r²SCAN+rVV10//rev-vdW-DF2 predicts that the reaction HCOOH* → COOH* + H* on Mo(110) precovered with 1.1 PhMe per nm² (1.75 nm² cell) (remark: the same calculation in rev-vdW-DF2 missed its lab check on clean surfaces' barriers; the barrier may be too high, as the path starts above the reactants' lowest state; any barrier to entering the layer is left out) has an E_a,app (from the gas-phase reactant) of -1.57 eV.